Calculated properties

crystal; space group; method; remark; E_f [eV per atom]
ordered In0.2Al0.8Sb; Imm2; HSE; doubtful: it includes the strain energy of another functional's geometry; -0.27
Hf2ZrSeTe5; P3m1; rVV10; -; -0.87